DFT results

6-atom copper cluster adsorbed on the α-cristobalite SiO2(101) surface bearing 2.4 trimethylsiloxy and 2.4 OH groups per nm², lowest-energy structure found, unreacted with the surface by GGA-PBEsol (remark: the same calculation in r2SCAN+rVV10 missed its lab check; may include a change of the surface itself; an atom lies within the surface; rests on an intact structure that is metastable against reacting with the surface) → dissociation energy into adsorbed 4-atom and 2-atom clusters 1.69 eV, dissociation energy into adsorbed 3-atom and 3-atom clusters 3.10 eV